Computed values

[r2SCAN] Ti₂WGe₆ (C222) (remark: metallic, and in good metals electrons carry most of the heat): Pugh's ductility index (B/G) = 1.28, v_l = 5.90 km s⁻¹, v_t = 3.65 km s⁻¹, average sound velocity = 4.02 km s⁻¹, Θ_D = 481 K, κ_L,min = 1.2 W/mK
[r2SCAN] Sr5Mg4Ga4 (I4/m) (remark: metallic, and in good metals electrons carry most of the heat): Pugh's ductility index (B/G) = 2.15, v_l = 3.80 km s⁻¹, v_t = 2.03 km s⁻¹, average sound velocity = 2.27 km s⁻¹, Θ_D = 220 K, κ_L,min = 0.46 W/mK
[r2SCAN+rVV10] C₈H₁₈Cl₂N₂O₂Zn (P1̄): Pugh's ductility index (B/G) = 2.53, v_l = 3.59 km s⁻¹, v_t = 1.83 km s⁻¹, average sound velocity = 2.05 km s⁻¹, Θ_D = 292 K, κ_L,min = 0.93 W/mK
[r2SCAN] CsZn₂(BO₃)Cl₂ (R32): Pugh's ductility index (B/G) = 2.71, v_l = 4.17 km s⁻¹, v_t = 2.07 km s⁻¹, average sound velocity = 2.33 km s⁻¹, Θ_D = 243 K, κ_L,min = 0.57 W/mK
[r2SCAN] La₅MgZn₆ (Immm) (remark: metallic, and in good metals electrons carry most of the heat): Pugh's ductility index (B/G) = 2.04, v_l = 3.47 km s⁻¹, v_t = 1.89 km s⁻¹, average sound velocity = 2.10 km s⁻¹, Θ_D = 214 K, κ_L,min = 0.47 W/mK
[r2SCAN] Ni₂AlGe₃ (C222₁) (remark: metallic, and in good metals electrons carry most of the heat): Pugh's ductility index (B/G) = 1.61, v_l = 5.90 km s⁻¹, v_t = 3.44 km s⁻¹, average sound velocity = 3.81 km s⁻¹, Θ_D = 468 K, κ_L,min = 1.2 W/mK
[r2SCAN] Y3ScS4 (Cmmm) (remark: metallic, and in good metals electrons carry most of the heat): Pugh's ductility index (B/G) = 2.01, v_l = 6.10 km s⁻¹, v_t = 3.33 km s⁻¹, average sound velocity = 3.72 km s⁻¹, Θ_D = 406 K, κ_L,min = 0.96 W/mK
[r2SCAN] Ta3ZnN (Cmcm) (remark: metallic, and in good metals electrons carry most of the heat): Pugh's ductility index (B/G) = 2.30, v_l = 5.14 km s⁻¹, v_t = 2.69 km s⁻¹, average sound velocity = 3.01 km s⁻¹, Θ_D = 371 K, κ_L,min = 1.0 W/mK